First-principles data

1. MgAl$_{2}$(PO$_{4}$)$_{3}$ (space group Cc, no. 9): r²SCAN field gradient Vzz (Mg) 1.46 ×10²¹ V/m², field gradient's asymmetry (Mg) 0.74, quadrupole coupling size (Mg) 7.01 MHz, highest NQR line (Mg) 1.93 MHz
2. Ac$_{5}$TlAl$_{5}$ (space group P$\bar{6}$m2, no. 187): r²SCAN mean Bader basin volume (Ac) 30.6 Å³, mean Bader basin volume (Tl) 45.6 Å³, mean Bader basin volume (Al) 25.0 Å³
3. SrBi(CO$_{3}$)$_{2}$ (space group C2/c, no. 15): r²SCAN unscreened plasma energy of free electrons 2.41 eV, least unscreened plasma energy over polarisations 0.23 eV, lowest plasmon 2.62 eV, width of clear window above plasmon 1.01 eV, sunlight absorbed by an opaque piece 66 %, daylight through a 10 nm film 99 %
4. Sc3Au2Zn7 (space group R-3m): r²SCAN reflectance (450 nm) 43 %, reflectance (550 nm) 44 %, reflectance (633 nm) 55 %, reflectance (650 nm) 59 %
5. CaTi$_{2}$Pt$_{2}$ (space group I4/mmm, no. 139): r²SCAN interband ε2 (3 eV) 8.1, interband ε2 (5 eV) 13
6. K$_{2}$AmP$_{4}$O$_{12}$ (space group I$\bar{4}$, no. 82): r²SCAN volume 14.8 Å³/atom
7. C15H17N3O4S (space group P21): r²SCAN+rVV10 volume 9.2 Å³/atom
8. Bi2WO6 (space group Aea2): r²SCAN mean Bader basin volume (Bi) 18.6 Å³, mean Bader basin volume (W) 9.0 Å³, mean Bader basin volume (O) 13.2 Å³